DFT results

formula & symmetry & system & method & remark & result \\
\hline
tetragonal NbTa$_{2}$(100) surface & I4/mmm & 9.8 Å thick layer & r2SCAN & - & workfunction 3.70 eV \\
orthorhombic Ag$_{2}$AsSe$_{3}$(010) surface & Imm2 & 6.0 Å thick layer & PET-MAD-S 1.6 (machine-learned potential) & - & specific surface energy 0.22 J/m2 \\
U2Ni2Sn & P4/mbm & (100) surface, 10.0 Å film & LDA & doubtful: it includes the strain energy of another functional's geometry & specific surface energy 1.92 J/m2 \\
rhombohedral Bi$_{2}$CaS$_{4}$ & R-3m & 2D form, 2-layer & HSE06+D3 & - & calculated smallest direct gap 2.057 eV \\
tetragonal Sn$_{2}$Pt$_{5}$ & P4/mmm & Bi substitutional on Sn (12-fold site), 25% Bi-doped & SG4 & - & near-Fermi-level density of states (DOS, window half-width ≈ 0.4 eV) 0.370 states/eV per atom \\
monoclinic CoCr$_{3}$Te$_{8}$ & C2/m & 2D form, 2-layer & HSE12s & - & calculated energy band gap 0.00 eV \\
orthorhombic Al$_{3}$Ni$_{5}$ & Cmmm & Ag substitutional on Ni (next to 6 Al and 7 Ni), substituted fraction x = 1/20 & r2SCAN & - & substitutional energy 1.70 eV \\
Ru$_{2}$Si & - & thin film exposing the (010) face, around 8 angstroms thick, outermost ruthenium swapped out for cobalt & HSE06 & - & near-Fermi-level density of states (DOS, window half-width ≈ 0.2 eV) 0.282 states/eV per atom; spin polarisation near the Fermi level 12.30 %; largest atomic spin magnetic moment 1.877 μB \\
Nb2W2Ge3Si5 & Pmm2 & As substituting for Ge (site 2 of 3), 1 in 6 & rSCAN & - & near-Fermi-level density of states (DOS, window half-width ≈ 0.4 eV) 0.260 states/eV per atom \\
orthorhombic Nb$_{2}$TaSi$_{6}$ & C222 & - & PET-OMat-S (machine-learned potential) & - & formation energy per atom -0.52 eV per atom \\
In3Al3P5Sb & Pm & Fe substituting for Al (site 3 of 3), 1 in 6 & LDA & doubtful: the moment doesn't fit the electron count, so bands are partly filled on this k-mesh & M$_{tot}$ per cell 4.168 μB; largest atomic spin magnetic moment 2.979 μB \\
tetragonal ZnFeTi$_{4}$ & P4/mmm & neutral Ti vacancy (13-fold site), 24-atom simulation cell & optB86b-vdW & - & near-Fermi-level density of states (DOS, window half-width ≈ 0.4 eV) 1.074 states/eV per atom \\